NaLi2In3Rh4F24 (R-3)
functional: HSE06
calculated energy band gap: 3.5 eV

Ta2SiTe4 (P21/c)
functional: HSE06
calculated energy band gap: 0.3 eV

NaLiTlMgSbSe4 (R3m)
functional: r²SCAN
calculated energy band gap: 0.9 eV

ilmenite NaBiO3 (R-3)
functional: r²SCANh
calculated energy band gap: 2.6 eV
observed: band gap = 2.53 eV

Ba3Ca4H12BrCl (P-6)
functional: HSE06
calculated energy band gap: 4.1 eV

La3GdW6O24 (P1)
functional: HSEsol
calculated energy band gap: 5.3 eV

VSi3 (Cmcm)
functional: r²SCAN
calculated energy band gap: 0.0 eV

PoO2 (Fm-3m)
functional: HSE06
calculated energy band gap: 2.6 eV

RbOH (Cmc21)
functional: HSE06
calculated energy band gap: 5.3 eV

Hf3Zr9O4 (R32)
functional: r²SCAN
calculated energy band gap: 0.0 eV

TaNi2Ru (Cmcm)
functional: r²SCAN
calculated energy band gap: 0.0 eV

Ba2Sr2Ga2TiTeO12 (R-3m)
functional: HSE06
calculated energy band gap: 2.6 eV